Calculated properties

1. Sn3HgCs2Se8 (space group No. 19): r²SCAN+rVV10 Cs 5p electron count per atom (filled states) 6.0, occupied Cs 5p band center relative to the valence band maximum -7.85 eV, Hg 5d electron count per atom (filled states) 10, occupied Hg 5d band center relative to the valence band maximum -5.99 eV, Sn 5s electron count per atom (filled states) 1.3, occupied Sn 5s band center relative to the valence band maximum -7.71 eV
2. Be2RbCsAs2 (space group No. 8): r²SCAN+rVV10 As 4p electron count per atom (filled states) 4.0, occupied As 4p band center relative to the valence band maximum -1.88 eV
3. ordered Zr0.5Ti0.5Ga (space group No. 123): r²SCAN Ga 4p electron count per atom (filled states) 2.3, centre of gravity of the occupied Ga 4p states with respect to the Fermi energy -3.04 eV
4. Al2BaSi3O4N4 (space group No. 36): r²SCAN O 2p electron count per atom (filled states) 5.2, occupied O 2p band center relative to the valence band maximum -3.26 eV, N 2p electron count per atom (filled states) 4.6, occupied N 2p band center relative to the valence band maximum -2.96 eV
5. NpCrOS2 (space group No. 12): r²SCAN Cr 3d electron count per atom (filled states) 4.5, centre of gravity of the occupied Cr 3d states with respect to the Fermi energy -3.22 eV, Np 6d electron count per atom (filled states) 1.4, centre of gravity of the occupied Np 6d states with respect to the Fermi energy -4.79 eV, Np 5f electron count per atom (filled states) 4.1, centre of gravity of the occupied Np 5f states with respect to the Fermi energy -0.60 eV
6. Al2Cs2Sb2O7 (space group No. 164): r²SCAN Sb 5p electron count per atom (filled states) 1.6, occupied Sb 5p band center relative to the valence band maximum -2.70 eV, O 2p electron count per atom (filled states) 5.2, occupied O 2p band center relative to the valence band maximum -2.03 eV
7. Tl2Pt3SnS6 (space group P-3m1): r²SCAN Tl 6s electron count per atom (filled states) 1.9, occupied Tl 6s band center relative to the valence band maximum -4.48 eV, Tl 6p electron count per atom (filled states) 1.0, Pt 5d electron count per atom (filled states) 8.6, occupied Pt 5d band center relative to the valence band maximum -2.75 eV, Sn 5s electron count per atom (filled states) 1.3
8. Ba3Ag3In8 (space group Immm): r²SCAN In 5p electron count per atom (filled states) 2.4, centre of gravity of the occupied In 5p states with respect to the Fermi energy -2.45 eV
9. Ru3NiZr4 (space group No. 47): r²SCAN Zr 4d electron count per atom (filled states) 3.0, centre of gravity of the occupied Zr 4d states with respect to the Fermi energy -2.80 eV, Ni 3d electron count per atom (filled states) 8.8, centre of gravity of the occupied Ni 3d states with respect to the Fermi energy -2.54 eV, Ru 4d electron count per atom (filled states) 7.4, centre of gravity of the occupied Ru 4d states with respect to the Fermi energy -2.79 eV
10. HfNbGeC (space group P-3m1): r²SCAN Hf 5d electron count per atom (filled states) 3.0, Nb 4d electron count per atom (filled states) 4.1, centre of gravity of the occupied Nb 4d states with respect to the Fermi energy -3.23 eV, Ge 4s electron count per atom (filled states) 1.4, centre of gravity of the occupied Ge 4s states with respect to the Fermi energy -8.84 eV, Ge 4p electron count per atom (filled states) 2.8
11. PuTlTeO6 (space group No. 46): r²SCAN+U Tl 6s electron count per atom (filled states) 1.9, occupied Tl 6s band center relative to the valence band maximum -2.88 eV, Tl 6p electron count per atom (filled states) 0.4, occupied Tl 6p band center relative to the valence band maximum -2.56 eV, Pu 6d electron count per atom (filled states) 1.6, occupied Pu 6d band center relative to the valence band maximum -3.38 eV
12. ZnPd4Sc5 (space group No. 123): r²SCAN Sc 3d electron count per atom (filled states) 1.8, centre of gravity of the occupied Sc 3d states with respect to the Fermi energy -2.26 eV, Pd 4d electron count per atom (filled states) 9.3, centre of gravity of the occupied Pd 4d states with respect to the Fermi energy -3.73 eV, Zn 3d electron count per atom (filled states) 9.9, centre of gravity of the occupied Zn 3d states with respect to the Fermi energy -7.32 eV
13. ZnCo5Hf2B2 (space group No. 127): r²SCAN B 2p electron count per atom (filled states) 2.7, centre of gravity of the occupied B 2p states with respect to the Fermi energy -4.50 eV
14. strontium aluminosilicate (SrAl2Si2O8) (space group No. 165): r²SCAN Al 3p electron count per atom (filled states) 0.7, occupied Al 3p band center relative to the valence band maximum -3.46 eV, Si 3p electron count per atom (filled states) 0.9, occupied Si 3p band center relative to the valence band maximum -3.96 eV, O 2p electron count per atom (filled states) 5.2, occupied O 2p band center relative to the valence band maximum -2.38 eV
15. CH5O3P (space group No. 14): r²SCAN+rVV10 O 2p electron count per atom (filled states) 5.0, occupied O 2p band center relative to the valence band maximum -2.53 eV
16. CrCaF5 (space group No. 19): r²SCAN+U Cr 3d electron count per atom (filled states) 3.8, occupied Cr 3d band center relative to the valence band maximum -2.13 eV, F 2p electron count per atom (filled states) 5.7, occupied F 2p band center relative to the valence band maximum -3.64 eV
17. Sn7Ag2Ba3 (space group No. 65): r²SCAN Ba 5p electron count per atom (filled states) 6.0, centre of gravity of the occupied Ba 5p states with respect to the Fermi energy -13.71 eV, Ag 4d electron count per atom (filled states) 9.8, centre of gravity of the occupied Ag 4d states with respect to the Fermi energy -5.16 eV, Sn 5s electron count per atom (filled states) 1.7, centre of gravity of the occupied Sn 5s states with respect to the Fermi energy -6.97 eV
18. Ga5CoMg (space group No. 123): r²SCAN Co 3d electron count per atom (filled states) 8.0, centre of gravity of the occupied Co 3d states with respect to the Fermi energy -1.80 eV, Ga 4s electron count per atom (filled states) 1.2, centre of gravity of the occupied Ga 4s states with respect to the Fermi energy -6.52 eV, Ga 4p electron count per atom (filled states) 2.2, centre of gravity of the occupied Ga 4p states with respect to the Fermi energy -4.09 eV
19. IrKF5 (space group No. 15): r²SCAN K 3p electron count per atom (filled states) 6.0, occupied K 3p band center relative to the valence band maximum -11.58 eV, Ir 5d electron count per atom (filled states) 6.4, occupied Ir 5d band center relative to the valence band maximum -3.26 eV, F 2p electron count per atom (filled states) 5.6, occupied F 2p band center relative to the valence band maximum -4.52 eV
20. VFe2S4 (space group No. 8): r²SCAN Fe 3d electron count per atom (filled states) 6.2, occupied Fe 3d band center relative to the valence band maximum -4.03 eV, V 3d electron count per atom (filled states) 3.7, occupied V 3d band center relative to the valence band maximum -2.12 eV, S 3p electron count per atom (filled states) 4.8, occupied S 3p band center relative to the valence band maximum -3.70 eV
21. Sc4As2PS (space group P2/m): r²SCAN Sc 3d electron count per atom (filled states) 1.8, centre of gravity of the occupied Sc 3d states with respect to the Fermi energy -3.27 eV, As 4s electron count per atom (filled states) 1.6, centre of gravity of the occupied As 4s states with respect to the Fermi energy -11.32 eV, As 4p electron count per atom (filled states) 4.1, centre of gravity of the occupied As 4p states with respect to the Fermi energy -3.17 eV
22. TiNiRhGe (space group I-4m2): r²SCAN Ti 3d electron count per atom (filled states) 2.9, centre of gravity of the occupied Ti 3d states with respect to the Fermi energy -2.61 eV, Ni 3d electron count per atom (filled states) 8.8, centre of gravity of the occupied Ni 3d states with respect to the Fermi energy -2.39 eV, Rh 4d electron count per atom (filled states) 8.4, centre of gravity of the occupied Rh 4d states with respect to the Fermi energy -3.34 eV
23. HfLa2N2Se2 (space group No. 139): r²SCAN La 5d electron count per atom (filled states) 1.4, occupied La 5d band center relative to the valence band maximum -2.88 eV, La 4f electron count per atom (filled states) 0.2, occupied La 4f band center relative to the valence band maximum -1.88 eV, Hf 5d electron count per atom (filled states) 2.0, occupied Hf 5d band center relative to the valence band maximum -3.25 eV
24. C10H18N2O3 (space group No. 4): r²SCAN+rVV10 C 2p electron count per atom (filled states) 2.8, occupied C 2p band center relative to the valence band maximum -4.90 eV, H 1s electron count per atom (filled states) 0.7, occupied H 1s band center relative to the valence band maximum -4.90 eV, O 2p electron count per atom (filled states) 4.6, occupied O 2p band center relative to the valence band maximum -3.31 eV
25. SnLa4SbS2 (space group No. 10): r²SCAN+rVV10 S 3p electron count per atom (filled states) 4.6, centre of gravity of the occupied S 3p states with respect to the Fermi energy -4.28 eV
26. CoPrSb2 (space group No. 129): r²SCAN Sb 5p electron count per atom (filled states) 3.5, centre of gravity of the occupied Sb 5p states with respect to the Fermi energy -3.15 eV
27. rhombohedral alite (C3S): r²SCAN Si 3p electron count per atom (filled states) 0.9, occupied Si 3p band center relative to the valence band maximum -4.12 eV, O 2p electron count per atom (filled states) 5.3, occupied O 2p band center relative to the valence band maximum -2.24 eV
28. AuYSb (space group No. 194): r²SCAN Sb 5p electron count per atom (filled states) 3.9, centre of gravity of the occupied Sb 5p states with respect to the Fermi energy -3.76 eV
29. KBaPb4 (space group F-43m): r²SCAN Pb 6p electron count per atom (filled states) 2.7, centre of gravity of the occupied Pb 6p states with respect to the Fermi energy -1.95 eV
30. Ta4CTe8 (space group No. 55): r²SCAN+rVV10 Ta 5d electron count per atom (filled states) 4.0, centre of gravity of the occupied Ta 5d states with respect to the Fermi energy -3.26 eV, C 2p electron count per atom (filled states) 3.3, centre of gravity of the occupied C 2p states with respect to the Fermi energy -5.04 eV, Te 5s electron count per atom (filled states) 1.8, centre of gravity of the occupied Te 5s states with respect to the Fermi energy -11.61 eV
31. Al3Ag7 (space group No. 25): r²SCAN Ag 4d electron count per atom (filled states) 9.8, centre of gravity of the occupied Ag 4d states with respect to the Fermi energy -5.17 eV, Al 3p electron count per atom (filled states) 2.4, centre of gravity of the occupied Al 3p states with respect to the Fermi energy -4.11 eV
32. C13H7CdNO5 (space group No. 2): r²SCAN+rVV10 C 2p electron count per atom (filled states) 2.6, occupied C 2p band center relative to the valence band maximum -5.16 eV, O 2p electron count per atom (filled states) 4.8, occupied O 2p band center relative to the valence band maximum -3.20 eV